Within GFN1-xTB (tight binding), SiGe (space group P3m1) (+1.6% biaxial strain in the (0001) plane) is found to have an energy difference ΔE with respect to the unstrained lattice of 5.742 meV/atom and an average in-plane stress (tensile positive) of 2.417 GPa.
Pt3Cd3SnSb (space group Pm) (under biaxial strain of -2% in the (100) plane) was studied in PBE, where its energy difference ΔE with respect to the unstrained lattice equals 5.300 meV/atom and its average in-plane stress (tensile positive) equals -1.997 GPa.